Calculated properties

According to HSE06 hybrid DFT, a Te substitutional on Ge (Te_Ge) in rutile GeO₂ (12.5% Te-doped) has a lattice constant a of 4.502 Å, a lattice constant c of 2.932 Å, a mean distance from the doped site to its 6 nearest neighbours of 2.090 Å and a change in volume per atom of 6.838 %.